crystal	space group	theory	volume per atom [Å³ per atom]
W5Ti4Hf	P4/mmm	r²SCAN	16.4